DFT results

We ran r2SCAN+rVV10 on a vertical bismuth telluride/antimony telluride heterostructure of monolayers (remark: unreliable, as it has next to no gap) and found that its interface dipole is 0.014 eV.
We ran r2SCAN on Sn3IrLa4 (Pmm2, #25) and found that its field gradient Vzz (Ir) is -31.0 ×10²¹ V/m², its field gradient's asymmetry (Ir) is 0.70, its quadrupole coupling size (Ir) is 611 MHz and its highest NQR line (Ir) is 330 MHz.